r2SCAN meta-GGA predicts that Ag in bcc Mo at the Σ = 3 symmetric tilt boundary, GB plane (112), rotation axis [11̄0] (substituting on the most compressed Mo site, one solute atom per 0.73 nm²) (remark: this method missed its lab check) has an E_seg relative to a substitutional site in bulk Mo (negative if bound) of 0.00 eV.